Calculations on Cu2NiPt (space group I4/mmm) with HISS yield a mean density of states in a window of roughly ±0.4 eV centred on EF of 0.427 states/eV per atom.

Calculations on an iron substitutional on palladium (Fe_Pd) in Zn2AgPd (space group P4/mmm) (site fraction 1/8) with DFT (PBEsol) yield a mean density of states in a window of roughly ±0.4 eV centred on EF of 0.349 states/eV per atom, a spin polarization near the Fermi level of -7.94 %, a M_tot per cell of 2.059 Bohr magnetons and a largest local magnetic moment (spin contribution) of 2.269 Bohr magnetons.

Calculations on a neutral aluminum vacancy (V_Al) (next to 9 Al and 2 Mn) in Al12FeMn (space group Amm2) (28-site supercell) with r2SCAN meta-GGA (remark: doubtful: the cells may be in different spin or electronic states, so their differences needn't come from the stated change) yield a mean density of states in a window of roughly ±0.4 eV centred on EF of 0.323 states/eV per atom.

Calculations on a boron substitutional on carbon (B_C) in AlV3C2 (space group P63/mmc) (site fraction 1/16) with DFT (PBEsol) yield a mean density of states in a window of roughly ±0.4 eV centred on EF of 0.487 states/eV per atom.

With r2SCAN meta-GGA, we obtain for a sulfur substitutional on nitrogen (S_N) in Y4CNSe2 (space group P2/m) (site fraction 1/4) a mean density of states in a window of roughly ±0.4 eV centred on EF of 0.269 states/eV per atom.

Calculations on AlCo2Si2 (space group P-3m1) with WC yield a mean density of states in a window of roughly ±0.4 eV centred on EF of 0.346 states/eV per atom.

With optB88-vdW, we obtain for a neutral Pt vacancy (next to 7 Cu, 2 Ge and 3 Pt) in Pt4Cu5Ge (space group P-1) (30-atom cell) a mean density of states in a window of roughly ±0.4 eV centred on EF of 0.337 states/eV per atom.

Calculations on BiRhMg2O6 (space group R3) with DFT (PBEsol) yield a mean density of states in a window of roughly ±0.4 eV centred on EF of 0.360 states/eV per atom.

With BLYP, we obtain for Al3Cu2RhScZr2 (space group Amm2) (remark: doubtful: the average over energy may be far from the value at the Fermi level itself, and can even change the other way) a mean density of states in a window of roughly ±0.4 eV centred on EF of 0.799 states/eV per atom.

Calculations on Ga2Pd4HfSc (space group P-6m2) with DFT (PBEsol) yield a mean density of states in a window of roughly ±0.4 eV centred on EF of 0.536 states/eV per atom.

Calculations on a lead substitutional on silver (Pb_Ag) in AgZr2 (space group I4/mmm) (site fraction 1/9) with r2SCAN meta-GGA yield a mean density of states in a window of roughly ±0.4 eV centred on EF of 0.696 states/eV per atom.

Calculations on a neutral scandium vacancy (V_Sc) in InSc2Mg (space group Pmmm) (32-site supercell) with HSE06 hybrid DFT yield a mean density of states in a window of roughly ±0.4 eV centred on EF of 0.577 states/eV per atom.

With HSEsol, we obtain for Co2Rh3Ir3Zr8 (space group Cm) a mean density of states in a window of roughly ±0.4 eV centred on EF of 0.454 states/eV per atom.

Calculations on Si substituting for Ge in Sc4Ru7Ge6 (space group Im-3m) (1 in 12) with r2SCAN meta-GGA yield a mean density of states in a window of roughly ±0.4 eV centred on EF of 0.704 states/eV per atom.

With DFT (PBEsol), we obtain for AlZnV3TiC2 (space group Cm) a mean density of states in a window of roughly ±0.4 eV centred on EF of 0.530 states/eV per atom and a ΔE_mix vs. P-6m2 V4ZnAlC2 and P-6m2 Ti4ZnAlC2 of -4.138 meV per atom.

Calculations on a platinum substitutional on tin (Pt_Sn) in SnCo2Mn (space group Fm-3m) (site fraction 1/8) with MS-B86bl yield a mean density of states in a window of roughly ±0.4 eV centred on EF of 0.478 states/eV per atom, a spin polarization near the Fermi level of 16.80 %, a M_tot per cell of 45.37 Bohr magnetons and a largest local magnetic moment (spin contribution) of 3.405 Bohr magnetons.